DFT results

surface-bound CH3CH(CH2)CH3 on the mixed Al/Ru-terminated (110) plane of RuAl, cell cross-section 1.01 nm^2 by rev-vdW-DF2 (remark: not checked against measurements) → average formation energy per adsorbate with respect to CH4 and H2 gases, 1.0 adsorbates/nm² 1.79 eV, average formation energy per adsorbate with respect to CH4 and H2 gases, 2.0 adsorbates/nm² 1.77 eV, average formation energy per adsorbate with respect to CH4 and H2 gases, 3.0 adsorbates/nm² 1.82 eV, average formation energy per adsorbate with respect to CH4 and H2 gases, 3.9 adsorbates/nm² 1.91 eV, average formation energy per adsorbate with respect to CH4 and H2 gases, 4.9 adsorbates/nm² 2.32 eV
an adlayer of CH3CH(CH2)CH3 on Al/Cu-terminated η2-CuAl(001) (axes b < c < a), 1.23 nm² cell by optB88-vdW//rev-vdW-DF2 (remark: not checked against measurements) → average formation energy per adsorbate with respect to CH4 and H2 gases, 0.8 adsorbates/nm² 1.58 eV, average formation energy per adsorbate with respect to CH4 and H2 gases, 1.6 adsorbates/nm² 1.56 eV, average formation energy per adsorbate with respect to CH4 and H2 gases, 2.4 adsorbates/nm² 1.58 eV, average formation energy per adsorbate with respect to CH4 and H2 gases, 3.2 adsorbates/nm² 1.59 eV, average formation energy per adsorbate with respect to CH4 and H2 gases, 4.1 adsorbates/nm² 1.68 eV, average formation energy per adsorbate with respect to CH4 and H2 gases, 4.9 adsorbates/nm² 1.96 eV